Calculated properties

* Ba0.9Sr0.1MoO4 (I4_1/a), disordered solid solution: HSE06 calculated electronic band gap 5.54 eV